Calculated properties

gaseous YCp2(SiH3), name: bis(cyclopentadienyl)(silyl)yttrium; G0W0@ωB97X-D3(BJ)//ωB97X-D3(BJ) (remark: not checked against measurements); binding energy of occupied level 7 (counted from the highest, with levels of like energy grouped) 13.7 eV; binding energy of occupied level 8 (counted from the highest, with levels of like energy grouped) 13.9 eV; binding energy of occupied level 9 (counted from the highest, with levels of like energy grouped) 16.0 eV; binding energy of occupied level 10 (counted from the highest, with levels of like energy grouped) 17.7 eV; binding energy of occupied level 11 (counted from the highest, with levels of like energy grouped) 18.2 eV; binding energy of occupied level 12 (counted from the highest, with levels of like energy grouped) 22.7 eV
clean Al(111), band of the Mo-F stretch of F bonded to Mo (mixed with the Al-F stretch of F bonded to Al and Mo; one mode per cell) at the reacting site after the step MoF6 → MoF5* + F*, lateral cell size 1.1 nm²; rev-vdW-DF2 (remark: not checked against measurements; the product may have lower forms); infrared intensity (per cell, field normal to the surface) 140 km/mol
amorphous phase of In-Ga-Zn-O with 1:1:2 cation stoichiometry, O atom (bonded to 1 In and 2 Zn; 2.78 Å from the defect) at an O vacancy holding one H (charge -1; as H on metal; the missing O was bonded to 2 Ga and 1 Zn; nearest metals Ga at 1.5 Å, Ga at 1.7 Å, Zn at 2.1 Å, Zn at 3.2 Å and Zn at 3.4 Å); LAK on r2SCAN geometries (remark: such values missed their lab check; a learned potential made the glass; metals trap two of the electrons, and in HSE06 such forms are almost never as stable as charge +1); quadrupole coupling C_Q of ¹⁷O 3.56 MHz
bare Rh(111), ordered monolayer of the phosphonic acid C8H19O3P (R-PO(OH)2 → RPO3H* + ½ H2, R = octyl), 4.02 molecules per nm², 1 per cell; rev-vdW-DF2 (remark: this kind of calculation missed its lab check); monolayer thickness (from the uncoated surface's top atom to the molecules', not counting H) 10.0 Å